Calculated properties

Sc6Zn5Si (space group Cmmm) / N12 / formation enthalpy -0.42 eV/atom
Ti2TaIr (space group Ama2) / RPA@r2SCAN / formation enthalpy -0.53 eV/atom
Ag4Au (space group I4/m) / r2SCAN+SOC / formation enthalpy -0.05 eV/atom
Pd4Zr3Sb2As2 (space group I-42m) / MACE-MPA-0 (machine-learned potential) / formation enthalpy -0.67 eV/atom
Ga2Fe5Si (space group I4/mmm) / PBEsol / formation enthalpy -0.28 eV/atom
Sn2Ba4Sb5 (space group P2/m) / AM05 (remark: doubtful: it includes the strain energy of another functional's geometry) / formation enthalpy -0.77 eV/atom
Zn3MgS2TeSe (space group Pm) / r2SCAN / formation enthalpy -0.94 eV/atom
PdMnFe2 (space group Fm-3m) / MS-PBEl / formation enthalpy 0.12 eV/atom